compound & space group & method & result \\
\hline
CuNi$_{2}$Pt & P3m1 & PET-OMat-S (machine-learned potential) & elastic stiffness c44 49.72 GPa; highest phonon frequency at q = 0 for the cell used in the calculation 269.5 1/cm; Voigt-Reuss-Hill Poisson ratio ν$_{VRH}$ 0.333; polycrystalline P-wave velocity 4.824 km s⁻¹; transverse acoustic velocity v$_{T}$ in polycrystalline form 2.414 km s⁻¹; elastic-constant Debye temperature T$_{D}$ 346.8 K \\
CNNbTa & P3m1 & MACE-MPA-0 (machine-learned potential) & elastic stiffness c44 61.25 GPa; Voigt-Reuss-Hill Poisson ratio ν$_{VRH}$ 0.334; polycrystalline P-wave velocity 6.258 km s⁻¹; transverse acoustic velocity v$_{T}$ in polycrystalline form 3.121 km s⁻¹; elastic-constant Debye temperature T$_{D}$ 464.5 K \\
CsSnCl2Br & P4/mmm & PET-OMat-S (machine-learned potential) & elastic stiffness c44 4.62 GPa; highest phonon frequency at q = 0 for the cell used in the calculation 68.47 1/cm; Voigt-Reuss-Hill Poisson ratio ν$_{VRH}$ 0.310; polycrystalline P-wave velocity 3.025 km s⁻¹; transverse acoustic velocity v$_{T}$ in polycrystalline form 1.587 km s⁻¹; elastic-constant Debye temperature T$_{D}$ 157.9 K \\
NaAgTe & P4/nmm & SevenNet-0 (machine-learned potential) & elastic stiffness c44 5.82 GPa; highest phonon frequency at q = 0 for the cell used in the calculation 123.6 1/cm \\